First-principles data

Task: estimate the PBEsol result for triclinic Ba4As5P7 (space group P1) (remark: doubtful).
Answer: average high-frequency dielectric constant 11.90 and static refractive index n(0) averaged over directions 3.450

Task: estimate the PBEsol result for hexagonal Cu2Ni3Ba (space group P6/mmm).
Answer: density of electronic states g(E) within roughly 0.2 eV on either side of the Fermi level 0.866 states/eV per atom, shear modulus (VRH average) 49.45 GPa, Hill-averaged Young's modulus 129.4 GPa, elastic tensor component C11 161.2 GPa, elastic tensor component C12 81.70 GPa and elastic tensor component C13 79.73 GPa

Task: estimate the r2SCAN result for cubic GaInMn6C2 (space group Fm-3m) (uniaxial strain ∥ [001]: +2%).
Answer: mean atomic volume 13 Å³/atom

Q: What does HISS give for cubic In2Rh (space group Fm-3m) (using the AuIn2 cell parameters)?
A: The computed bandgap energy is 0.0 eV.

Q: What does PBEsol+DMFT give for TiFeCoSi (space group I-4m2)?
A: The maximum PM-phase persistent d-shell moment is 0.502 μB, the largest instantaneous d-shell moment m_inst is 1.691 μB and the mass enhancement m*/m is 1.761.

Q: What does PBEsol give for monoclinic AuCuBa2O4 (space group C2/m) (remark: doubtful)?
A: The average high-frequency dielectric constant is 6.592 and the static refractive index n(0) averaged over directions is 2.567.

Q: What does PET-OMAD-S (machine-learned potential) give for rhombohedral Al2Sc5N7 (space group R-3m)?
A: The mean atomic volume is 10 Å³/atom.

Task: estimate the mBEEF result for cubic AlCoRuHf (space group F-43m).
Answer: formation energy from the elements -0.8 eV/atom